First-principles data

formula	symmetry	case	theory	remark	result	experiment
monoclinic Hf5C2N3	C2/m	O incorporated on the N sublattice (O_N) (site 2 of 2), 1 in 9	DFT-PBEsol	doubtful: it includes the strain energy of another functional's geometry	ΔE_sub -1.15 eV	-
trigonal Ge2SbGaTe5	P3m1	neutral Ge antisite on the Sb site (Ge_Sb), 36-atom cell	DFT-r2SCAN	-	electronic DOS in a window of about ±0.4 eV centered on the Fermi energy 0.316 states/eV per atom	-
fcc Fe(110) surface	Fm-3m	9.9 Å film	DFT-PBE	-	⟨d_NN⟩ 2.459 Å; geometric slab thickness excluding atomic radii 9.187 Å; shortest interatomic distance 2.457 Å	-
orthorhombic Ge2Si	F222	Mn incorporated on the Si sublattice (Mn_Si), under -1% of biaxial strain in the (110) plane ({100} on the underlying cubic axes), 1 in 10	DFT-PBEsol	-	lattice parameter a 5.551 Å; lattice parameter b 5.692 Å; cell length c 16.58 Å; average bond length at the dopant site (4 nearest neighbors) 2.401 Å; volume change per atom 0.872 %	-
Al3AsSb2	Imm2	(010) surface, 19.1 Å film	PET-OMat-S (machine-learned potential)	-	surface formation energy 0.54 J m⁻²	-
rhombohedral Co6NiPtSi8	R3	-	DFT-PBE	-	V/N 11.4 Å³ per atom	-
Zr5Al2C3	R-3m	neutral Zr vacancy (site 1 of 3), 30-atom cell, from the pure elements	DFT-PBE	doubtful: it includes the strain energy of another functional's geometry	E_f 7.68 eV	-
beta-TaNO(001) surface	P21/c	5.2 Å film	vdW-DF-C09	-	computed band gap 1.71 eV	bulk TaNO (P21/c): band gap 2.5 eV (approximate value)
CuPt-ordered InAs0.5Sb0.5(11-20) surface	-	4.5 Å film	PBEsol+D3	-	ionization potential 4.86 eV	-
zinc-blende AlAs	F-43m	-	DFT (LDA)	-	computed band gap 1.32 eV	band gap 2.15 eV (zincblende, 300 K, indirect, excitonic gap, photoluminescence)
marcasite-type RuAs2(010) surface	-	15.4 Å film	DFT-PBEsol	-	E_vac − E_CBM 4.84 eV	-
BaScO2I	Cmcm	-	DFT-PBEsol	-	V/N 23.5 Å³ per atom	-
orthorhombic Ag2PdSn(100) surface	Pmmn	4.7 Å film	DFT-r2SCAN	-	E_vac − E_F 4.28 eV	-
monoclinic CdZnNb2O7	C2	-	DFT-PBE	-	Voigt–Reuss–Hill shear modulus 19.50 GPa; polycrystalline Young's modulus (Hill) 53.96 GPa; highest zone-center phonon frequency of the computed cell 848.4 cm^-1; ν_VRH 0.384; longitudinal wave speed c_L in a polycrystal 4.639 km/s; transverse sound velocity v_t of the polycrystalline aggregate 2.013 km/s	-
fcc Li(001) surface	-	4.3 Å film	PET-OMat-S (machine-learned potential)	-	surface formation energy 0.45 J m⁻²	-
BiSbTe3	-	Si substituting for Bi in a sheet, 12.5% Si	DFT-PBE	-	E_vac − E_F 4.91 eV	-